Computed values

hexagonal IrRhLi2 [P-6m2] by r2SCAN (remark: the magnetic order is undecided) -> maximum local magnetic moment 0.34 Bohr magnetons, magnetisation μ_0M 0.06 T, magnitude of the spin polarisation P at the Fermi energy 19 %, energy gain of the FM state over the most stable alternative spin configuration 0.0 meV per magnetic atom
wurtzite BP [P63mc] by PBEsol, fully quasi-harmonic -> PBEsol orientation-averaged coefficient of linear thermal expansion α at 300 K in the full quasiharmonic approximation 2.9 ppm/°C; vs experiment: BP (zincblende, F-43m): linear thermal expansion coefficient = 3.65 10⁻⁶/K
CsAu3Se2 [P-3m1] by r²SCAN, of the electrons alone, at long wavelengths -> optical birefringence 0.312, refractive index n 2.464
Li2PbSnS4 [I-42m] by r2SCAN -> mean atomic volume 22.3 Å³/atom